Calculated properties

When a t-ZrO2 (100) slab in vacuum (P42/nmc, 8 cation layers) (indexed on a 3.6 × 3.6 × 5.2 Å cell, with 3 HCl taken up on each face per 37 Å² cell) is calculated with PBEsol on r²SCAN+rVV10 geometries (remark: not checked against measurements; some molecules are loosely bound and turn easily; sensitive to the arrangement of H), the size of the vacuum-level shift from one face to the other is 0.00 eV.